HSE06 run on Cd7Se2Te5 [#160], Au substitutional on Cd (Au_Cd) (site 4 of 7), 1/21 substitution (remark: doubtful) finished: total magnetic moment per cell = 0.000 Bohr magnetons, largest local spin magnetic moment μ_spin = 0.000 Bohr magnetons
HSE06 run on Ba2Au6AgZn [#12] finished: computed band gap = 0.0 eV